Computed values

[r²SCAN] CuGeSiTi [P4/nmm]: bulk resistivity times mean free path along the axis where the product is largest = 18.3 ×10⁻¹⁶ Ω m²
[r²SCAN] AlPt7Sn2 [I4/mmm]: density of states at the Fermi level with spin-orbit coupling = 0.50 per eV per atom
[r2SCAN+rVV10 shifted to the HSE06 gap] GdS2Br2 [P-1]: zero-frequency electronic refractive index = 2.09, electronic contribution to the dielectric constant = 4.37, n(589 nm) = 2.24, static electronic birefringence = 0.252, birefringence value (Δn) at λ = 589 nm = 0.391, direct absorption onset at α = 1 μm⁻¹ = 2.47 eV
[r²SCAN] Cu2GdO4 [I41/a]: Bader volume averaged over Gd sites = 13.7 Å3, Bader volume averaged over Cu sites = 9.3 Å3, Bader volume averaged over O sites = 11.4 Å3
[r2SCAN+rVV10] AsRhSr2 [P21/m]: ε″ (interband, 3 eV) = 8.5, ε″ (interband, 5 eV) = 6.8
[r2SCAN+rVV10] Ba2Bi2Ca2Se [I4/mmm]: Bader volume averaged over Ba sites = 33.7 Å3, Bader volume averaged over Ca sites = 15.2 Å3, Bader volume averaged over Bi sites = 66.3 Å3, Bader volume averaged over Se sites = 33.5 Å3
[HSE] AuGeLa [P63/mmc]: computed band gap with SOC = 0.00 eV
[r²SCAN] TaMoN [P4/nmm]: plasma frequency ωp = 5.54 eV, vF,rms = 7.88 ×10⁵ m/s, ρλ = 13.2 ×10⁻¹⁶ Ω m², smallest intraband plasma frequency = 2.05 eV, largest principal value of ωp = 6.63 eV, product of resistivity and electron mean free path along the most favourable axis = 9.32 ×10⁻¹⁶ Ω m²
[r2SCAN+rVV10] InAs [P42/mnm]: ρ_calc = 5.31 g/cm^3; vs measured: InAs (zincblende, F-43m): density = 5.67 g/cm³ (300 K)
[r2SCAN+rVV10] C5H6NO7V3 [P21]: energy above the convex hull = 144 meV atom⁻¹, E_coh = 5.39 eV atom⁻¹, ρ_calc = 2.36 g/cm^3
[r²SCAN] Co2GaMo [Fm-3m]: E_form = -0.08 eV atom⁻¹
[r²SCAN] CeTcIrSi2 [I-4m2]: modulus of the Ce atomic spin moment with SO coupling = 0.81 Bohr magnetons, total spin magnetic moment with spin-orbit coupling = 1.05 μB per formula unit